ordered Al$_{0.5}$In$_{1.5}$O$_3$ in Imm2, no. 44 was studied in r²SCAN+D3(BJ) (remark: doubtful: it includes the strain energy of another functional's geometry), where its mixing enthalpy with respect to P63/mmc Al$_2$O$_3$ and P63/mmc In$_2$O$_3$ equals 166.2 meV/atom.